Computed values

When tetragonal hafnium dihydride is calculated with SevenNet-l3i5 (machine-learned potential), the E_form is -0.48 eV per atom. Experiment gives it a formation enthalpy of -132.7 kJ/mol.
We ran PET-OMAD-S (machine-learned potential) on CdZnO₂ (cadmium zinc oxide) (P4̄m2, #115) and found that its GH is 26.30 GPa, its E_Hill is 73.59 GPa, its elastic stiffness c11 is 168.3 GPa, its elastic stiffness c12 is 78.91 GPa, its elastic stiffness c13 is 113.7 GPa and its elastic stiffness c33 is 147.9 GPa.
We ran RPBE on Sr2ZnN2 (I4/mmm) (+0.75% biaxial strain in the (001) plane) (remark: doubtful) and found that its reciprocal of the direction-averaged inverse hole effective mass is 0.833 m_e.
We ran PBEsol on delafossite AgInO2 (R-3m) (-0.5% biaxial strain in the (0001) plane) (remark: doubtful: the gap is so narrow that the bands may be inverted) and found that its conduction-band effective mass is 0.30 m_e.